Calculated properties

Sc2InN3 (space group Cmcm), (001) surface, 9.1 Å film by r²SCAN -> surface energy 1.17 J/m²
BeZnSn2As4 (space group I-42m), (100) surface, 11.5 Å film by r²SCAN -> surface energy 0.95 J/m²
Hf2CoGe2 (space group P4/mbm), (100) surface, 6.2 Å film by r²SCAN -> surface energy 1.79 J/m²
V3Au2 (space group I4/mmm), (110) surface, 6.5 Å film by LDA (remark: doubtful: it includes the strain energy of another functional's geometry) -> surface energy 2.32 J/m²
Ag3Cu2Al2 (space group R3m), (11-20) surface, 7.0 Å film by EAM (force field) -> surface energy 1.23 J/m²
Fe2Pd3Ni (space group C2/m), (100) surface, 7.9 Å film by r²SCAN -> surface energy 1.85 J/m²
K2CaBr4 (space group C2/m), (100) surface, 6.1 Å film by HSE06 -> surface energy 0.15 J/m²
ZrCo2P2 (space group P-3m1), (11-20) surface, 3.6 Å film by MS-PBEl (remark: doubtful: it includes the strain energy of another functional's geometry) -> surface energy 1.83 J/m²
Fe2Pt3 (space group Fdd2), (010) surface, 12.9 Å film by PBEsol (remark: doubtful: the cells may differ in a second way, such as a distortion that only some of them made, so their differences needn't come from the stated change) -> surface energy 2.13 J/m²
Pb5Se2Te3 (space group I4/mmm), (100) surface, 4.5 Å film by LDA -> surface energy 0.32 J/m²
Cd4ZnTe5 (space group I-4), (100) surface, 10.1 Å film by LDA (remark: doubtful: it includes the strain energy of another functional's geometry) -> surface energy 0.59 J/m²
LiScIrSb (space group F-43m), (110) surface, 11.3 Å film by vdW-DF3-opt2 (remark: doubtful: it includes the strain energy of another functional's geometry) -> surface energy 1.25 J/m²
Zr4CrZn3 (space group P4/mmm), (110) surface, 9.3 Å film by LDA (remark: doubtful: it includes the strain energy of another functional's geometry) -> surface energy 2.20 J/m²
Ta2WMo (space group P4mm), (110) surface, 9.0 Å film by EAM (force field) -> surface energy 2.14 J/m²
Nb8Ni (space group I4/mmm), (110) surface, 20.3 Å film by PET-OMat-S (machine-learned potential) -> surface energy 2.25 J/m²
BaMg5Ga2 (space group Immm), (010) surface, 12.2 Å film by PET-MAD-S 1.6 (machine-learned potential) -> surface energy 0.69 J/m²
K3NbO2S2 (space group Fmm2), (110) surface, 6.9 Å film by r²SCAN -> surface energy 0.30 J/m²
YPdAl (space group Pnma), (001) surface, 7.7 Å film by HSE03 (remark: doubtful: it includes the strain energy of another functional's geometry) -> surface energy 1.50 J/m²
Cu2GeSSe2 (space group Cmc21), (100) surface, 17.3 Å film by r2SCAN+rVV10 -> surface energy 0.36 J/m²
Zr2AlSi2 (space group Immm), (100) surface, 7.7 Å film by r²SCAN -> surface energy 1.84 J/m²
Mg2Rh3In (space group P4/mmm), (110) surface, 8.9 Å film by r²SCAN -> surface energy 1.64 J/m²
Nb2S (space group C2/m), (100) surface, 20.4 Å film by HSE06 (remark: doubtful: it includes the strain energy of another functional's geometry) -> surface energy 1.08 J/m²
RuPtNi2Al4 (space group P4mm), (110) surface, 10.6 Å film by r2SCAN+rVV10 -> surface energy 1.96 J/m²
Bi2SSe2 (space group Pnma), (001) surface, 11.5 Å film by PBEsol -> surface energy 0.30 J/m²